LaBiMgSiO$_{6}$ [P2$_{1}$, #4] / r2SCAN / volume 11.2 A^3/atom